* strontium monofluorophosphate (SrPO<sub>3</sub>F) (P2<sub>1</sub>/c): r²SCAN elastic stiffness C44 32.6 GPa, elastic stiffness C55 23.1 GPa, elastic stiffness C66 29.4 GPa, elastic stiffness C15 -3.7 GPa, elastic stiffness C25 -12.3 GPa, elastic stiffness C35 -10.7 GPa
* HfZr<sub>4</sub>N (C2/c): r²SCAN elastic stiffness C44 72.7 GPa, elastic stiffness C55 60.9 GPa, elastic stiffness C66 55.7 GPa, elastic stiffness C15 4.0 GPa, elastic stiffness C25 -1.9 GPa, elastic stiffness C35 -1.8 GPa
* ScNiZn<sub>11</sub> (C2/m): r²SCAN elastic stiffness C46 -0.4 GPa
* BaPd<sub>2</sub>Pt (R-3m): r²SCAN elastic stiffness C11 131 GPa, elastic stiffness C12 93.4 GPa, elastic stiffness C13 75.7 GPa, elastic stiffness C33 176 GPa, elastic stiffness C44 38.2 GPa, elastic stiffness C14 11.7 GPa
* La<sub>3</sub>Ga<sub>8</sub>Al<sub>3</sub> (Immm): r²SCAN elastic stiffness C11 128 GPa, elastic stiffness C12 50.9 GPa, elastic stiffness C13 55.6 GPa, elastic stiffness C22 116 GPa, elastic stiffness C23 46.9 GPa, elastic stiffness C33 113 GPa
* BaSr3Sn4O12 (Pm): r²SCAN elastic stiffness C44 89.2 GPa, elastic stiffness C55 62.2 GPa, elastic stiffness C66 89.9 GPa, elastic stiffness C15 1.2 GPa, elastic stiffness C25 9.0 GPa, elastic stiffness C35 1.0 GPa
* Ca<sub>3</sub>Pt<sub>2</sub>Ge<sub>4</sub> (C2/m): r²SCAN elastic stiffness C44 32.1 GPa, elastic stiffness C55 40.0 GPa, elastic stiffness C66 41.1 GPa, elastic stiffness C15 4.0 GPa, elastic stiffness C25 -14.2 GPa, elastic stiffness C35 -16.7 GPa
* SrTiSi<sub>2</sub>O<sub>7</sub> (Cmcm): r²SCAN elastic stiffness C11 255 GPa, elastic stiffness C12 39.9 GPa, elastic stiffness C13 75.0 GPa, elastic stiffness C22 143 GPa, elastic stiffness C23 40.4 GPa, elastic stiffness C33 292 GPa
* C11H18N2O2 (P-1): r2SCAN+rVV10 elastic stiffness C45 1.6 GPa, elastic stiffness C46 0.0 GPa, elastic stiffness C56 -2.1 GPa
* Cu<sub>2</sub>AgSn (Fm-3m): r²SCAN elastic stiffness C11 118 GPa, elastic stiffness C12 107 GPa, elastic stiffness C44 59.3 GPa
* Cu<sub>3</sub>ZnAl<sub>2</sub> (Imma): r²SCAN elastic stiffness C11 253 GPa, elastic stiffness C12 131 GPa, elastic stiffness C13 30.9 GPa, elastic stiffness C22 163 GPa, elastic stiffness C23 123 GPa, elastic stiffness C33 256 GPa
* Y<sub>5</sub>Sc<sub>3</sub>S<sub>8</sub> (R-3m): r²SCAN elastic stiffness C11 164 GPa, elastic stiffness C12 55.6 GPa, elastic stiffness C13 82.3 GPa, elastic stiffness C33 140 GPa, elastic stiffness C44 80.2 GPa, elastic stiffness C14 -35.9 GPa